| formula | symmetry | system | theory | result |
|---|---|---|---|---|
| Sc2Mo3Zn | P63/mmc | - | DFT (PBE) | volume 17.9 Å³/atom |
| Ca2ZrBe4Si2 | #164 | spin polarization neglected | DFT (r2SCAN) | bulk modulus 75 GPa |
| CdAs2P2 | #14 | - | hybrid DFT (HSE06) | calculated band gap 0.84 eV |
| NiMnTe2 | #164 | double counting: fixed, kelvin: 600 | PBEsol+DMFT at 600 K with a fixed double counting | magnetic ions' share of the states at the poorer edge of the gap by DMFT, taken as 0 if there is no gap or a wide band sets it 0.0 % |
| BeSO4·H2O | #9 | - | DFT (PBE) | density 2.10 g/cm³; energy above competing phases 21 meV/atom; cohesive energy 4.54 eV/atom |
| LiVMoO6 | #8 | - | r2SCAN+U | formation energy -2.18 eV/atom |
| Hf2TiS6 | #162 | - | hybrid DFT (HSE06) | calculated band gap 1.47 eV |
| Ba2HfSnO6 | #123 | - | G₀W₀@r2SCAN, before the exciton | calculated band gap by G0W0, before the exciton 5.62 eV |